{"formula": "TaPt2S3Se3", "sg": "P3m1, trigonal", "case": "neutral sulfur-on-selenium antisite defect (site 2 of 3), 36 atoms per supercell, pure elements as reference", "xc": "rVV10", "formation energy [eV]": -0.53}
{"formula": "ordered In0.6Ga0.4Sb", "sg": "Cm, monoclinic", "case": "neutral antimony-site vacancy (next to 1 Ga and 3 In), 30 atoms per supercell, pure elements as reference", "xc": "HSE", "remark": "doubtful: it includes the strain energy of another functional's geometry", "formation energy [eV]": 2.84}
{"formula": "ZrPdIn5", "sg": "P4/mmm, tetragonal", "case": "neutral palladium-site vacancy, 28 atoms per supercell, pure elements as reference", "xc": "DFT-LDA", "remark": "doubtful: it includes the strain energy of another functional's geometry", "formation energy [eV]": 1.64}
{"formula": "InGa3Se3S", "sg": "R3m, rhombohedral", "case": "neutral gallium-site vacancy (next to 1 In and 3 Se), 32 atoms per supercell, pure elements as reference", "xc": "mBEEF", "remark": "doubtful: it includes the strain energy of another functional's geometry", "formation energy [eV]": 2.34}
{"formula": "ScAgGa", "sg": "P-6m2", "case": "neutral Ag-on-Ga antisite, 36-atom cell, from the pure elements", "xc": "r2SCAN-L", "remark": "doubtful: it includes the strain energy of another functional's geometry", "formation energy [eV]": 1.08}
{"formula": "Ni3GeSi2", "sg": "P21/m", "case": "neutral Ge vacancy, 24-atom cell, from the pure elements", "xc": "DFT-LDA", "remark": "doubtful: it includes the strain energy of another functional's geometry", "formation energy [eV]": 1.50}
{"formula": "TiNbZnSn", "sg": "Pmmm, orthorhombic", "case": "neutral niobium-site vacancy, 32 atoms per supercell, pure elements as reference", "xc": "HSE", "remark": "doubtful: it includes the strain energy of another functional's geometry", "formation energy [eV]": 1.02}
{"formula": "HfTiSi", "sg": "Pnma, orthorhombic", "case": "neutral native titanium interstitial, 24 atoms per supercell, pure elements as reference", "xc": "GGA-PBEsol", "formation energy [eV]": 4.33}